single H2O on free-standing 1L 1H-MoS2 (one molecule) with a one-ring hole of three Mo and three S columns, chemisorbed by r2SCAN+rVV10 (remark: one such state, which may not be the lowest) -> maximum displacement of the membrane atoms 0.08 Å, total m_spin 0.00 μB, largest absolute site moment pointing against the main moment, in its PAW sphere 0.44 μB, μ_max (PAW sphere) 0.44 μB